Simulation summary

hexagonal ScMn$_6$Ge$_6$(20$\bar{2}$1) surface (#191) / RPBE / surface formation energy: 1.43 J/m²
CuIn2S3I (Cm) / DFT-HSE06 / heat of formation: -0.61 eV atom⁻¹
monoclinic Ag$_2$CdGeTe$_2$Se$_2$ (#5) / DFT-r2SCAN / G-modulus: 14 GPa / Young's modulus E: 38 GPa
orthorhombic Y$_5$Co$_2$Te$_2$(010) surface (#63) / DFT-r2SCAN / surface formation energy: 0.80 J/m²